First-principles data

r²SCAN+rVV10 and r²SCAN run on In2Se5 (Cc) finished: strongest infrared line = 173 cm-1, strongest infrared line's intensity = 239 km/mol, total infrared intensity = 986 km/mol, highest polar longitudinal frequency = 253 cm-1
r²SCAN and HSE06 run on ZnIrF6 (P-31c) finished: strongest infrared line = 521 cm-1, strongest infrared line's intensity = 731 km/mol, total infrared intensity = 2139 km/mol, highest polar longitudinal frequency = 650 cm-1
r²SCAN+U and HSE06 run on manganese hexafluorosilicate (R-3) finished: strongest infrared line = 698 cm-1, strongest infrared line's intensity = 1354 km/mol, total infrared intensity = 2876 km/mol, highest polar longitudinal frequency = 846 cm-1
r²SCAN run on Cs2CrO4 (Pnma) finished: strongest infrared line = 910 cm-1, strongest infrared line's intensity = 774 km/mol, total infrared intensity = 2509 km/mol, highest polar longitudinal frequency = 961 cm-1
r²SCAN+rVV10 and r²SCAN run on KTlCl4 (I41/a) finished: strongest infrared line = 275 cm-1, strongest infrared line's intensity = 263 km/mol, total infrared intensity = 685 km/mol, highest polar longitudinal frequency = 300 cm-1
r²SCAN+rVV10 and r²SCAN run on ThP2S6 (P42/m) finished: strongest infrared line = 603 cm-1, strongest infrared line's intensity = 917 km/mol, total infrared intensity = 2822 km/mol, highest polar longitudinal frequency = 633 cm-1
r²SCAN and PBEsol+U run on Cu2ScO4 (I41/a) finished: strongest infrared line = 506 cm-1, strongest infrared line's intensity = 1009 km/mol, total infrared intensity = 4105 km/mol, highest polar longitudinal frequency = 644 cm-1
r²SCAN run on BaPdF5 (P-1) finished: strongest infrared line = 531 cm-1, strongest infrared line's intensity = 230 km/mol, total infrared intensity = 1278 km/mol, highest polar longitudinal frequency = 621 cm-1